Computed values

## dipolar dissociation (DD) channel e⁻ + SnH$_2$(NH$_2$) → H⁻ + [SnH(NH$_2$)]⁺ + e⁻ (gas phase)
PBE0-D3(BJ)//ωB97X-D3(BJ) results
remark: not checked against measurements
thermodynamic threshold (T = 0 K): 9.33 eV

## Si(001)-2×1 surface with a single subsurface C atom beneath the reactive site, otherwise clean, reaction SiH2* → SiH* + H* (decomposition of an adsorbed fragment; the group's H moves to a surface Si atom that is bonded to its site) bridging neighbouring atoms of two dimers in one row (Si and Si), A = 2.36 nm² per surface cell
r2SCAN+rVV10 results
zero-point energy correction to the activation energy: -0.07 eV

## clean (110) surface of molybdenum, C atom (bonded to H and 2 O, and to Mo of the surface) of intact adsorbed HCOOH, surface concentration Γ = 0.89 nm⁻²
r2SCAN ΔSCF on r2SCAN+rVV10 geometries results
E$_B$(C 1s) (E$_F$ = 0, calibrated to one experimental line): 286.17 eV

## alpha-Al2O3 in R-3c, Ga on Al's site, neutral, 1e20 defects/cm³
r2SCAN + T-matrix and Boltzmann transport results
remark: this method missed its lab check
mean phonon-defect scattering rate τ⁻¹ at a frequency of 2 THz: 0.23 ns⁻¹
mean phonon-defect scattering rate τ⁻¹ at a frequency of 3 THz: 1.6 ns⁻¹
mean phonon-defect scattering rate τ⁻¹ at a frequency of 4 THz: 8.9 ns⁻¹
mean phonon-defect scattering rate τ⁻¹ at a frequency of 6 THz: 170 ns⁻¹
mean phonon-defect scattering rate τ⁻¹ at a frequency of 8 THz: 87 ns⁻¹
mean phonon-defect scattering rate τ⁻¹ at a frequency of 12 THz: 50 ns⁻¹

## interstitial F in amorphous InGaZnO4 (cooled at 3 K/ps), charge -1, as a fluoride ion, with F bonded to Ga at 2.00 Å, Ga at 2.05 Å
DFT (r2SCAN) results
remark: a learned potential made the glass
harmonic frequency of the defect's highest localized mode with the host clamped: 358 cm-1
Bader charge on that F atom: -0.81 e

## gas-phase dissociation GeF4(thf) → GeF4 + THF, thf: tetrahydrofuran
B2GP-PLYP-D3(BJ)//ωB97X-D3(BJ) results
remark: not checked against measurements
ΔE$_{diss}$(0 K): 0.62 eV

## interstitial oxygen in amorphous indium gallium zinc oxide (In:Ga:Zn = 3:2:1), electron chemical potential at the CBM, ½O$_2$ as the reservoir
DD-PBE0 results
remark: a learned potential made the glass; not checked against measurements, and a related check on crystals missed
formation energy spread (1σ) over sites at charge 0: 0.23 eV
formation energy spread (1σ) over sites at charge -2: 0.19 eV

## polar orthorhombic (space group No. 29) HfO$_2$ with Sn on 3.12% of cation sites and uncompensated V_O on 3.12% of the O sublattice, fully relaxed, one Hf$_{31}$SnO$_{62}$ special quasirandom structure (SQS), single-domain, x_1 along the long axis and x_3 along P, with P referenced to fluorite
DFT-PBEsol results
remark: not checked against measurements
C44: 85 GPa
C55: 86 GPa
C66: 116 GPa